Simulation summary

Crystal	Space group	Functional	Mean nearest-neighbour (NN) distance of lead for a coordination number of 9 [Å]
Y6PbGe3Si4	P1, No. 1	r2SCAN	3.110